Simulation summary

MgSiN2 (R-3m) by DFT (PBEsol) → relative energy vs. the Pna21 polymorph 212.7 meV per atom
stishovite (silicon dioxide) by DFT (PBE) (remark: doubtful: it includes the strain energy of another functional's geometry) → relative energy vs. the Pna21 polymorph 188.2 meV per atom